Compound & Case & Method & Remark & Mean adsorption energy per N atom (N taken from gaseous NH3 minus 3/2 H2, negative if exothermic) [eV] \\
\hline
N-adlayer-covered stepped Ru(10$\bar{1}$5) & 9.9 N atoms per nm² & r2SCAN+rVV10 on rescaled rev-vdW-DF2 geometries & the same calculation in rev-vdW-DF2 missed its lab check on pure metals; metastable, as a structure with two adatoms bonded lies lower & 0.37 \\
a layer of atomic N on the Sc-terminated ScSi(010) surface & axes c < a < b, 10.3 N atoms/nm² & BEEF-vdW on rescaled rev-vdW-DF2 geometries & the same calculation in rev-vdW-DF2 missed its lab check on pure metals & -0.32 \\
N-covered Cu(111) surface & 9.9 N atoms per nm² & rev-vdW-DF2 & this method missed its lab check on pure metals; the layer reconstructs the surface, and other reconstructions may be lower; metastable, as a structure with two adatoms bonded lies lower & 2.66 \\
layer of atomic N on the Si-terminated C49-TiSi2(021) surface & axes a < c < b, 4.9 N atoms/nm² & r2SCAN+rVV10 on rescaled rev-vdW-DF2 geometries & the same calculation in rev-vdW-DF2 missed its lab check on pure metals; the real surface would probably be partly covered by its own adatoms & -0.35 \\